Simulation summary

pristine Mo(110) compared to a-SiO2 with a surface OH density of 4.1 per nm², initial uptake of tricarbonyl(cycloheptatriene)molybdenum after the inhibitor acetylacetone (enol) (100 Pa; a layer with a one-molecule gap in each cell wherever it stays), precursor at 10 Pa / transition-state theory on r2SCAN+rVV10 (no better than guessing on published processes) (remark: this method missed its lab check on sticking probabilities; first steps on ideal surfaces, not a film's selectivity; one patch of a glass that a learned potential made; the limits are for a further step that takes 1 s or no time; the slab has a lower form; this approach missed its lab check on selectivity; uptake on Mo(110) is rough; uptake on SiO2 may be too low) / lower limit of log10 of the uptake rate on Mo(110) over that on SiO2 (150 °C): 0.8 / lower limit of log10 of the uptake rate on Mo(110) over that on SiO2 (250 °C): -2.7 / lower limit of log10 of the uptake rate on Mo(110) over that on SiO2 (350 °C): -4.7 / upper limit of log10 of the uptake rate on Mo(110) over that on SiO2 (150 °C): 6.4 / upper limit of log10 of the uptake rate on Mo(110) over that on SiO2 (250 °C): 8.5 / upper limit of log10 of the uptake rate on Mo(110) over that on SiO2 (350 °C): 10.0